First-principles data

At the DFT-r2SCAN level, RuAlSi (#2) shows an average atomic basin volume of ruthenium from Bader analysis of 20.4 Å³, an average atomic basin volume of aluminum from Bader analysis of 5.3 Å³ and an average atomic basin volume of silicon from Bader analysis of 13.8 Å³.
At the DFT-r2SCAN level, YNi<sub>2</sub>Al<sub>5</sub> (#71) shows a shortest Ni–Al distance of 2.29 Å and a shortest Y–Ni distance of 3.10 Å.
At the DFT-r2SCAN level, Pd6Ag5Au (C2/m) shows a shortest Pd–Ag distance of 2.82 Å, a distance between nearest palladium atoms of 2.82 Å, a distance between nearest silver atoms of 2.83 Å and a shortest Pd–Au distance of 2.83 Å.
According to DFT-r2SCAN, Zr<sub>4</sub>AlC<sub>3</sub> (#194) has a resistivity–mean free path product along the worst axis of 90.2 ×10⁻¹⁶ Ω m².
At the r²SCAN+rVV10 level, Ca<sub>4</sub>As<sub>3</sub> (#55) shows a mean atoms-in-molecules (AIM) charge on Ca of 1.39 e and a mean atoms-in-molecules (AIM) charge on As of -1.86 e.
At the DFT-r2SCAN level, ScZrFe<sub>10</sub> (#47) shows a ΔE<sub>f</sub> of 0.0 eV/atom.
According to DFT-r2SCAN, Y<sub>2</sub>AlS (#63) has a g(E<sub>F</sub>) of 0.51 per eV per atom.
According to DFT-HSE06, InGaAl2Cl8 (P-3m1) has a calculated E<sub>g</sub> of 4.7 eV.
According to DFT-r2SCAN, Na2CoH5 (P4/mmm) has a shortest Co–H distance of 1.54 Å and a shortest Na–H distance of 2.41 Å.
At the DFT-HSE06 level, C<sub>12</sub>H<sub>13</sub>NO<sub>4</sub>S (#2) shows a calculated E<sub>g</sub> of 4.3 eV.
According to r²SCAN+rVV10, Re<sub>2</sub>SCl<sub>8</sub> (#12) has a ΔE<sub>f</sub> of -0.7 eV/atom.
According to DFT-r2SCAN, TiV<sub>5</sub>Au<sub>2</sub> (#115) has a g(E<sub>F</sub>) of 0.91 per eV per atom.
At the DFT-r2SCAN level, Cu3Mo2O10 (P21/c) shows a ΔE<sub>f</sub> of -1.4 eV/atom.
According to DFT-r2SCAN, NaAgSe (#129) has a shear modulus of elasticity of 18.9 GPa, an elastic modulus (E) of 49.1 GPa, a Poisson's ratio of 0.30, a mass per unit volume of 5.36 g/cm^3, a bulk modulus B of 40.2 GPa and a universal anisotropy of 0.19.
At the DFT-r2SCAN level, K5IO6 (C2/m) shows a calculated smallest direct gap of 2.51 eV and a calculated SOC-corrected band gap of 2.45 eV.
According to r²SCAN shifted to the HSE06 gap, Zn<sub>4</sub>P<sub>6</sub>N<sub>12</sub>Te (#217) has a RI (long-wavelength limit) of 2.06, an electronic contribution to the dielectric constant of 4.26, an index of refraction n for 589 nm light of 2.11, an Abbe's number of 37, a threshold energy for direct absorption of 1 per micrometer of 5.87 eV and a calculated absorption threshold measured from the band-gap energy of 0.07 eV.
At the DFT-r2SCAN level, MgCu2Zn10 (Fmmm) shows a number of electrons in occupied 3d states per Cu atom of 9.8, a normalized first moment of the occupied Cu 3d projected density of states about E<sub>F</sub> of -3.70 eV, a number of electrons in occupied 3d states per Zn atom of 10 and a normalized first moment of the occupied Zn 3d projected density of states about E<sub>F</sub> of -7.97 eV.
At the DFT-r2SCAN level, Ti<sub>3</sub>Rh<sub>2</sub>Cu (#123) shows an interband ε<sub>2</sub> at 0.5 eV of 58, an interband ε<sub>2</sub> at 0.75 eV of 62, an interband ε<sub>2</sub> at 1 eV of 55, an interband ε<sub>2</sub> at 1.25 eV of 32, an interband ε<sub>2</sub> at 1.5 eV of 22 and an interband ε<sub>2</sub> at 2 eV of 13.
According to r²SCAN shifted to the HSE06 gap+SOC, Bi2Si2O7 (C2/m) has a threshold energy for direct absorption of 1 per micrometer of 4.20 eV, a calculated absorption threshold measured from the band-gap energy of 1.18 eV, a threshold energy for direct absorption of 10 per micrometer of 4.43 eV, a direct absorption coefficient at 589 nm of 0.00 per μm and an ideal solar cell efficiency for a 0.5 μm thick absorber with direct absorption only of 0.4 %.
At the r²SCAN+U level, LiFeGeO<sub>4</sub> (#74) shows an E(VB) − E(VB−1) in the spin channel of the valence-band maximum of 0.18 eV.
At the DFT-r2SCAN level, Mn<sub>4</sub>Co<sub>8</sub>Al<sub>3</sub>Ge (#166) shows a g(E<sub>F</sub>) of 0.42 per eV per atom.
According to r²SCAN+rVV10, K2CeUS4 (P2/m) has a number of electrons in occupied 3p states per K atom of 6.0, a normalized first moment of the occupied K 3p projected density of states about E<sub>F</sub> of -15.12 eV, a number of electrons in occupied 5d states per Ce atom of 1.7, a number of electrons in occupied 4f states per Ce atom of 1.2, a normalized first moment of the occupied Ce 4f projected density of states about E<sub>F</sub> of -0.73 eV and a number of electrons in occupied 6d states per U atom of 2.0.
At the DFT-r2SCAN level, Hf<sub>2</sub>MnRh (#225) shows an interband ε<sub>2</sub> at 0.5 eV of 62, an interband ε<sub>2</sub> at 0.75 eV of 41, an interband ε<sub>2</sub> at 1 eV of 33, an interband ε<sub>2</sub> at 1.25 eV of 34, an interband ε<sub>2</sub> at 1.5 eV of 30 and an interband ε<sub>2</sub> at 2 eV of 24.
At the DFT-r2SCAN level, La<sub>3</sub>Mg<sub>2</sub>Ga<sub>9</sub> (#71) shows a shear modulus of elasticity of 43.8 GPa, an elastic modulus (E) of 108 GPa, a Poisson's ratio of 0.23, a mass per unit volume of 6.17 g/cm^3, a bulk modulus B of 66.6 GPa and a universal anisotropy of 0.45.
According to DFT-r2SCAN, LaIn<sub>2</sub>Pb (#123) has a hyperbolic bandwidth of 0.00 eV and an average interband contribution to Im(ε) in the 800–2500 nm range of 42.
According to DFT-r2SCAN, MoAl5 (R-3c) has an interband ε<sub>2</sub> at 0.5 eV of 5.6, an interband ε<sub>2</sub> at 0.75 eV of 6.8, an interband ε<sub>2</sub> at 1 eV of 25, an interband ε<sub>2</sub> at 1.25 eV of 23, an interband ε<sub>2</sub> at 1.5 eV of 30 and an interband ε<sub>2</sub> at 2 eV of 27.
According to DFT-r2SCAN, EuCo2P2 (I4/mmm) has an unsigned quadrupole coupling constant (QCC) of Co of 13.4 MHz, a highest Co NQR frequency of 2.87 MHz, an electric field gradient V<sub>zz</sub> at P of 2.35 ×10²¹ V/m² and an asymmetry parameter η of the P EFG tensor of 0.00.
At the DFT-r2SCAN level, CaAu<sub>3</sub>InAl (#15) shows a real relative permittivity (n² − k²) at 633 nm of -16 and an imaginary dielectric function ε<sub>2</sub>(633 nm) of 19.
According to r²SCAN+U, NiPO4 (C2) has a shortest P–O distance of 1.54 Å and a shortest Ni–O distance of 1.84 Å.
According to r²SCAN+rVV10, SrPdSb (#194) (remark: metallic, and in good metals electrons carry most of the heat) has an electronic thermal conductivity at 300 K from the Wiedemann–Franz law (r2SCAN) of 22 W m⁻¹ K⁻¹, a K/μ of 2.59, a longitudinal sound velocity v<sub>L</sub> of 3.81 km s⁻¹, a transverse elastic wave velocity v<sub>t</sub> of 1.93 km s⁻¹, an average speed of sound of 2.16 km s⁻¹, a T<sub>Debye</sub> of 214 K and a κ<sub>ph</sub>,min of 0.47 W m⁻¹ K⁻¹.
At the r²SCAN+rVV10 shifted to the HSE06 gap level, (NH<sub>4</sub>)(N<sub>3</sub>) (#53) shows a threshold energy for direct absorption of 1 per micrometer of 5.87 eV, a calculated absorption threshold measured from the band-gap energy of 0.34 eV, a threshold energy for direct absorption of 10 per micrometer of 6.02 eV, a direct absorption coefficient at 589 nm of 0.00 per μm and an ideal solar cell efficiency for a 0.5 μm thick absorber with direct absorption only of 0.0 %.
According to DFT-r2SCAN, Sc<sub>3</sub>Ni<sub>2</sub>Zn<sub>4</sub> (#12) has a number of electrons in occupied 3d states per Sc atom of 2.1, a normalized first moment of the occupied Sc 3d projected density of states about E<sub>F</sub> of -1.81 eV, a number of electrons in occupied 3d states per Ni atom of 8.9, a normalized first moment of the occupied Ni 3d projected density of states about E<sub>F</sub> of -1.84 eV, a number of electrons in occupied 3d states per Zn atom of 9.9 and a normalized first moment of the occupied Zn 3d projected density of states about E<sub>F</sub> of -7.32 eV.